Calculations on the hcp Cu(0001) surface (P63/mmc) (t_film = 6.2 Å) with PBEsol yield an E_surf of 1.63 J m⁻². Experimentally, Cu (phase not stated) has a mean surface energy of 1.72 J/m² (at the melting point).
Calculations on the TiMo6(100) surface (C2/m) (t_film = 8.9 Å) with EAM (force field) yield an E_surf of 2.50 J m⁻².
Calculations on In2GaSeS3 (P3m1) with r2SCAN+rVV10 yield an electronic DOS in a window of about ±0.2 eV centered on the Fermi energy of 0.424 states/eV per atom.
With PBEsol+D3(BJ), we obtain for the ordered Sn0.5Si0.5O2(100) surface (Pmn21) (t_film = 4.4 Å) (remark: doubtful: it includes the strain energy of another functional's geometry) an E_surf of 2.14 J m⁻².
With HSE06@PBE, we obtain for the (10-10) surface of greenockite (CdS) (t_film = 10.9 Å) an electron affinity (EA) of 4.31 eV. As measured, CdS (P63mc) has an electron affinity of 4.5 eV (n-type).
Calculations on Cu2MnSnS4 (Fmm2) with PBEsol yield a volume of 19.7 Å^3/atom.
With HSE06@PBE, we obtain for HgGa2Te4 (I-42m) a calculated electronic band gap of 1.01 eV.
Calculations on substitutional As on the Sb site (AsSb) in ordered InP0.5Sb0.5 (P-4m2) (sublattice concentration 1/8) with LDA (remark: doubtful: it includes the strain energy of another functional's geometry) yield an energy of substitution of -0.32 eV.
Calculations on the CdO(110) surface (F-43m) (t_film = 7.2 Å) with r2SCAN (remark: doubtful: it includes the strain energy of another functional's geometry) yield an E_surf of 0.94 J m⁻². When CdO (Fm-3m) is measured, the mean surface energy is 0.5 J/m² (rough surface enthalpy from heat of dissolution of powder, heat of solution calorimetry).
With PBEsol, we obtain for the PtNi2(010) surface (P21/m) (t_film = 4.0 Å) a WF of 4.53 eV.
Calculations on ordered Al0.75Ga0.25As (Pm-3m) with PET-MAD-S 1.6 (machine-learned potential) yield a VRH shear modulus G of 45.52 GPa, a VRH-averaged elastic modulus E of 116.0 GPa and an AlAs–GaAs mixing energy (Fm-3m endmembers as reference) of 1.237 meV atom⁻¹.
Calculations on Sc substituting for Nb in NbMoSe3Te (P3m1) (1 in 4) with PBEsol (remark: doubtful: the average over energy may be far from the value at the Fermi level itself, and can even change the other way) yield an electronic DOS in a window of about ±0.4 eV centered on the Fermi energy of 0.377 states/eV per atom.